[HSE] GaTl2La3 in No. 164: DOS within ~0.2 eV of E_F = 0.421 states/eV per atom, VRH shear modulus G = 22.74 GPa, VRH-averaged elastic modulus E = 59.62 GPa, C11 = 92.15 GPa, C12 = 38.36 GPa, C13 = 27.40 GPa
[HSE] ZnSe in P3m1, +3% biaxial strain in the (0001) plane: calculated VBM–CBM gap = 2.1 eV; vs experiment: unstrained ZnSe (F-43m): band gap 2.58 eV (298 K, direct)
[PET-MAD-S 1.6 (machine-learned potential)] Al3InP2SbAs in No. 38, at 1.5 GPa (remark: without LO-TO splitting): highest optical phonon frequency at Γ = 400 cm-1
[PET-MAD-S 1.6 (machine-learned potential)] Ti3RuCN3 in R3m: volume = 10 A^3/atom
[r²SCAN] cesium silver bismuth chloride double perovskite in No. 225, -0.8% biaxial strain in the (001) plane: direction-averaged optical dielectric constant = 3.813, long-wavelength refractive index n_∞ averaged over polarisation directions = 1.953, optical anisotropy Δn (n_e − n_o) = -0.019
[GGA-PBEsol] BaAg2HfSe3S in P1 (remark: doubtful: the cells may differ in a second way, such as a distortion that only some of them made, so their differences needn't come from the stated change): electron band mass = 0.50 m_e
[HSE] Co2ZrLaSi2 in No. 164, -3% biaxial strain in the (0001) plane: lowest q = 0 optical phonon frequency ν_opt (minus sign if imaginary) = 74.17 cm-1
[HSE] CrBa2SbO6 in No. 225, +1.5% biaxial strain in the (111) plane: cell length a = 8.099 Å, crystal density = 6.809 g/cm^3, average nearest-neighbor distance = 2.175 Å, minimum first-shell distance around Ba = 2.841 Å, largest Ba–ligand distance in the first coordination shell = 2.885 Å, ε_⊥ (normal to the (111) plane) = -0.751 %